Within LC-ωPBE, Ba₄BO₇ [P1] (close dopant pair) (remark: doubtful: it includes the strain energy of another functional's geometry) is found to have a pair interaction energy E_int (negative values indicate attraction) of 5.285 eV.

A 2D slab of Sb₂STe₂ [Pm] (thickness of 2 layers) was studied in HSE06+D3, where its computed minimum direct energy gap equals 0.810 eV.

A 2D slab of SbAsTe₃ [Pnma] (thickness of 3 layers) was studied in TASK, where its ionization potential (IP) equals 4.66 eV.

Substitutional Mo on the Hf site (Mo_Hf) (site 1 of 2) in Hf₂CSe [R3m] (site fraction 1/14) was studied in DFT-HSE06 (remark: doubtful: it includes the strain energy of another functional's geometry), where its ΔE_sub equals 2.98 eV.

Within WC, neutral Li at an interstitial site (Liᵢ) in CsFeCl₄ [Pnma] (24-atom host supercell) is found to have a cell spin magnetic moment of 19 μB and a largest local magnetic moment (spin contribution) of 3.649 μB.

The (11-20) surface of HfCuZn [P-6m2] (6.4 Å film) was studied in DFT-HSE06, where its computed E_gap equals 0.00 eV.

Within WC, substitutional Fe on the Co site (Fe_Co) in Co₂CuSi₂ [P4/mbm] (site fraction 1/12) is found to have a DOS near E_F (about ±0.4 eV) of 0.353 states/eV per atom.

A neutral Al vacancy in Sc9HfAl2 [P4/mmm] (24-atom cell) was studied in DFT-r2SCAN, where its average displacement of first-nearest-neighbor atoms away from the defect site equals 0.054 Å and its largest host-atom relaxation distance equals 0.086 Å.

Within DFT-HSE06, the (010) Sc₃Co₂Si₄ surface [C2/m] (film 7.8 angstroms in thickness) (remark: doubtful: it includes the strain energy of another functional's geometry) is found to have a specific surface energy of 2.05 J/m^2.

A neutral Ag vacancy (V_Ag) (site 2 of 5) in Ag₁₂Ga₃Sn [P4/mmm] (32-atom host supercell) was studied in DFT-HSE06 (remark: doubtful), where its DOS near E_F (about ±0.4 eV) equals 0.317 states/eV per atom.

Ti2GeO6 [C2/c] was studied in HSEsol, where its computed max. energy gap near E_F equals 5.671 eV and its computed electronic gap between occupied and empty levels equals 5.671 eV.

Within DFT-r2SCAN, neutral Cu at an interstitial site (Cuᵢ) in Sn₂Si₅CGe₆ [P1] (28-site supercell, all Δμ = 0 relative to the elemental phases) is found to have an energy of formation of 0.21 eV.